Computed values

Crystal & Symmetry & Case & Method & Density of states N(E) averaged over approximately EF ± 0.4 eV [states/eV per atom] \\
\hline
lautite (CuAsS) & - & - & LDA & 0.100 \\
Ta8CuAuGa2 & P422, tetragonal & 1 + 1 superlattice & WC & 0.674 \\